DFT results

When a regular O atom near the interface of amorphous SiO2 on amorphous InGaZnO4 (4.3 Å into the amorphous InGaZnO4 from interface 2, total charge +1, reaction: O-H → H on another O, sought towards the channel's middle) is calculated with HSE06 (remark: one path at one site in one model; not checked against measurements), the forward barrier is 0.38 eV.
We ran r²SCAN+rVV10 on La-doped polar orthorhombic HfO$_2$ (Pca2₁) with La on 12.5% of cation sites and charge-compensating vacancies on 3.12% of O sites (σ = 0, Hf$_{28}$La$_4$O$_{62}$ SQS (one configuration), homogeneous P reversal through Pbcm, O anions traversing the metal planes) (remark: includes an atom's hop to another site) and found that its mean travel of the anions relative to the cations is 0.816 Å and its effective charge of an anion over its travel is -2.02 e.
When the initial uptake of tetrakis(dimethylamido)hafnium after the inhibitor bis(dimethylamino)dimethylsilane (100 Pa; a full layer wherever it stays) on clean Mo(110) vs. amorphous HfO$_2$ with 6.7 OH/nm² (under 10 Pa of precursor) is calculated with transition-state theory on rev-vdW-DF2//r²SCAN+rVV10 (no better than guessing on published processes) (remark: this method missed its lab check on sticking probabilities; first steps on ideal surfaces, not a film's selectivity; one patch of a glass that a learned potential made; the limits are for a further step that takes 1 s or no time; this approach missed its lab check on selectivity; uptake on HfO2 is rough; uptake on Mo(110) may be too high), the lower limit of log10 of the uptake rate on Mo(110) over that on HfO2 (150 °C) is -9.8, the lower limit of log10 of the uptake rate on Mo(110) over that on HfO2 (250 °C) is -7.7, the lower limit of log10 of the uptake rate on Mo(110) over that on HfO2 (350 °C) is -6.3, the upper limit of log10 of the uptake rate on Mo(110) over that on HfO2 (150 °C) is -2.2, the upper limit of log10 of the uptake rate on Mo(110) over that on HfO2 (250 °C) is -1.5 and the upper limit of log10 of the uptake rate on Mo(110) over that on HfO2 (350 °C) is -1.0.
We ran r²SCAN+rVV10 on (Zn, F) co-doped anatase TiO$_2$ (1 Zn_Ti + 2 F_O in 8 f.u.) (most stable arrangement identified, cell fully relaxed at 0 GPa) (remark: this method missed its lab check; these methods wrongly put other TiO2 phases below rutile) and found that its energy relative to the rutile phase is 66.7 meV per formula unit.
We ran r²SCAN+rVV10 on the removal of one surface atom as AlF3(g) on initially bare Al(110), after adsorbing 13.3 F per nm² (0.90 nm² cell) (remark: not checked against measurements; a rebuilt layer, which a real surface needn't reach; an upper bound) and found that its removal energy (at the easiest site found, with any ligands taken from the surface) is 3.27 eV.
We ran r²SCAN+rVV10 on freestanding monolayer 2H-MoTe$_2$ with NH at the Te site (remark: such values missed their lab check) and found that its transition level above valence band (0/-1) is 1.37 eV, its transition level below conduction band (0/-1) is -0.20 eV and its transition level relative to the vacuum level (0/-1) is -3.70 eV.
When the reaction MoCpN(CO)* → MoCp(CO)* + N* on Mo(110) is calculated with r²SCAN+rVV10//rev-vdW-DF2 (remark: the same calculation in rev-vdW-DF2 missed its lab check), the activation barrier from the adsorbed reactant is 0.84 eV.
We ran HSE06 at r²SCAN's lattice on the complex formed by a substitutional B dopant and a substitutional Be dopant in cubic diamond (C) (0 charge state, symmetry close to C3v) and found that its mean distance from B to 3 C neighbours (for the defect's B) is 1.529 Å and its mean distance from Be to 2 C neighbours (for the defect's Be) is 1.597 Å.
We ran r²SCAN-D4//ωB97X-D3(BJ) on gaseous GaMeI (name: iodo(methyl)gallium) (remark: not checked against measurements; probably a little low, as the bonds to iodine come out too short) and found that its vertical electron affinity is 1.35 eV and its anion vertical detachment energy is 2.30 eV.
When the reaction Zr-O + H2 → Zr-H + H-O of one molecule with one Zr-O bond in a-ZrO$_2$ (mean from a sample of 3 typical bonds) is calculated with r²SCAN on r²SCAN+rVV10 geometries (remark: the same calculation in r2SCAN+rVV10 missed its lab check on reaction energies; a learned potential made the glass; the search is unsure in glasses with a metal; at some sites the attacked bond doesn't fully break), the reaction energy (from the free gas and the empty glass, negative if favourable) is 1.59 eV.
When the reactant complex of the gas-phase reaction HfCpCl3 + cyclo[NHSiH2NHSiH2] → Hf(NHSiH2NHSiH2Cl)CpCl2 (singlet; second reactant: a molecular model of a silazane ring of two Si; surface modeled: silicon nitride) is calculated with PW6B95-D3(BJ)//ωB97X-D3(BJ) (remark: not checked against measurements; a structure keeps a stray imaginary mode), the enthalpy at 298 K relative to the separated reactants is -65.9 kJ/mol.
When the gas-phase dissociative ionization e⁻ + AlH2(iBu) → AlH2 + iBu⁺ (rearranged) + 2 e⁻ is calculated with PBE0-D3(BJ)//ωB97X-D3(BJ) (remark: not checked against measurements), the thermochemical threshold energy at 0 K is 9.59 eV.
When Ca1 Ni2 Si2 (I4/mmm) ((110)-oriented single crystal, current direction [1$\bar{1}$1], completely diffuse boundary scattering at the surfaces) is calculated with r²SCAN + a Boltzmann size-effect model (remark: not checked against measurements; its bulk resistivity comes from a calculation that missed its lab check), the thin-film resistivity at 295 K (5 nm thick) is 19.5 μΩ cm, the thin-film resistivity at 295 K (10 nm thick) is 16.1 μΩ cm and the thin-film resistivity at 295 K (20 nm thick) is 14.1 μΩ cm.
When an O atom (bonded to 3 In at 2.08 to 2.13 Å) in amorphous In-Ga oxide (In:Ga = 3:1) (defect-free, quenched sample 2) is calculated with LAK on r²SCAN geometries (remark: such values missed their lab check; a learned potential made the glass), the quadrupole coupling C_Q of ¹⁷O is 4.57 MHz.
When Br3 Sc1 (R$\bar{3}$) is calculated with rev-vdW-DF2 (remark: not checked against measurements; has imaginary modes), the harmonic free energy of formation at 200 °C (from solid Sc and Br2 gas at 1 bar) is -1.697 eV/atom, the harmonic free energy of formation at 300 °C (from solid Sc and Br2 gas at 1 bar) is -1.639 eV/atom and the harmonic free energy of formation at 400 °C (from solid Sc and Br2 gas at 1 bar) is -1.581 eV/atom.
We ran LAK on r²SCAN geometries on an H atom (neighbours Ga at 1.60 Å (which has 3 O), In at 2.20 Å (5 O); nearest O at 2.62 and 2.69 Å) at an O vacancy holding two H (charge +2; as one H on metal and a hydroxyl; the missing O was bonded to 1 In and 2 Ga; nearest metals Ga at 1.7 Å, In at 2.2 Å, Ga at 2.5 Å, Zn at 3.0 Å and Ga at 3.5 Å) in amorphous InGaZnO4 of low density (5.53 g/cm³) (remark: such values missed their lab check, which had only other elements; a learned potential made the glass) and found that its quadrupole coupling C_Q of ²H is 0.072 MHz and its field-gradient asymmetry η is 0.15.
We ran PBEsol ΔSCF on r²SCAN+rVV10 geometries on a Br atom (in Br3Hf; bonded to Hf) of reacted HfBr4 (split into Br3Hf (on N) and Br (on Si)) on a-Si$_3$N$_4$ with 4.3 NH$_2$ sites and 4.3 NH sites per nm² of surface (adsorption density 0.86 nm⁻²) (remark: its lab check passed, but had no case like this; one small patch, and a learned potential made the glass; the surface is metastable, as it has a lower form; other products may be lower) and found that its core-level Br 3d5/2 binding energy (from the vacuum level of the adsorbate-free surface, calibrated to one measured line) is 72.69 eV.
We ran HSE06 + Boltzmann transport with a constant mean free path on rock-salt ZrC (r2SCAN-relaxed structure) (remark: not checked against measurements) and found that its transverse orbital magnetoresistance Δρ/ρ (averaged over three axes, with field times mean free path at 100 T nm) is 1.4 %, its transverse orbital magnetoresistance Δρ/ρ (averaged over three axes, with field times mean free path at 1000 T nm) is 65 %, its longitudinal orbital magnetoresistance Δρ/ρ (averaged over three axes, with field times mean free path at 100 T nm) is 0.10 % and its longitudinal orbital magnetoresistance Δρ/ρ (averaged over three axes, with field times mean free path at 1000 T nm) is 1.8 %.
When a Cu interstitial defect in diamond-cubic Ge (charge +1, defect conc. 1E20 cm-3, w/o free-carrier scattering) is calculated with r²SCAN + T-matrix and Boltzmann transport (remark: this method missed its lab check on dopants that give free carriers; rough, as an atom is too loosely held to be harmonic), the mean phonon-defect scattering rate (0.5 THz) is 0.015 ns⁻¹, the mean phonon-defect scattering rate (1 THz) is 42 ns⁻¹, the mean phonon-defect scattering rate (1.5 THz) is 2.5 ns⁻¹, the mean phonon-defect scattering rate (2 THz) is 27 ns⁻¹, the mean phonon-defect scattering rate (3 THz) is 47 ns⁻¹ and the mean phonon-defect scattering rate (4 THz) is 21 ns⁻¹.
When the dissociative (e,2e) reaction of gas-phase IrH$_3$ leading to neutral IrH$_2$ and the H⁺ ion is calculated with ωB97M-V//ωB97X-D3(BJ) (remark: not checked against measurements), the thermochemical threshold energy at 0 K is 16.56 eV.
When an O atom (bonded to 1 In, 1 Ga and 1 Zn; 3.39 Å from the defect) at interstitial H (charge -1; as H on metal; nearest metals Zn at 1.6 Å, Zn at 1.7 Å, In at 2.9 Å, In at 3.1 Å and Zn at 3.3 Å) in amorphous multicomponent oxide with In, Ga and Zn cations in a mole ratio of 2:1:3 is calculated with r2SCAN (remark: such values missed their lab check; a learned potential made the glass; usually not the lowest form at this charge), the quadrupole coupling C_Q of ¹⁷O is 3.81 MHz and the field-gradient asymmetry η is 0.87.
We ran B2GP-PLYP-D3(BJ)//ωB97X-D3(BJ) on gaseous Zn(CH2SiMe3)Cl (name: chloro(trimethylsilylmethyl)zinc) (remark: not checked against measurements) and found that its adiabatic ionization energy is 9.15 eV, its adiabatic electron affinity is 0.34 eV and its anion vertical detachment energy is 1.38 eV.
When HCHO adsorbed on Si-terminated TiSi$_2$(111) (Strukturbericht C54) is calculated with detailed balance with unit sticking on r²SCAN+rVV10//rev-vdW-DF2 (remark: the same calculation in rev-vdW-DF2 missed its lab check on binding energies), the log10 of the desorption rate constant in s⁻¹ (200 °C) is 0.0, the log10 of the desorption rate constant in s⁻¹ (300 °C) is 3.0 and the log10 of the desorption rate constant in s⁻¹ (400 °C) is 5.1.
When gaseous Ni(CO)2(NMe3) (name: dicarbonyl(trimethylamine)nickel) is calculated with ωB97M-V//ωB97X-D3(BJ) (remark: not checked against measurements; the double hybrid and the other functionals disagree; more diffuse functions might bind the anion more; the ion is at best metastable), the anion vertical detachment energy is 0.02 eV.